DFT results

trigonal Lu2In3Ga3N8 (P3m1, No. 156) by PET-MAD-S 1.6 (machine-learned potential) => formation energy per atom -0.66 eV per atom
tetragonal K2HfCl4Br2 (I4/m, No. 87) by optB88-vdW => formation energy per atom -2.17 eV per atom
Pb2Hg2STe3 (R3m) by DFT-PBEsol => formation energy per atom -0.09 eV per atom
TlTeS (P1) by WC => formation energy per atom -0.15 eV per atom